First-principles data

Within HSE06+D3, WMo2S2Se4 (space group Cm) (-3.6% biaxial strain in the (001) plane) is found to have an a-axis lattice constant of 15.37 Å, a unit-cell edge length b of 3.110 Å, a c-axis lattice parameter of 7.546 Å, a ρ of 7.553 g/cm^3, an average nearest-neighbor distance of 2.435 Å and a shortest Se–neighbor distance in the first coordination shell of 2.476 Å.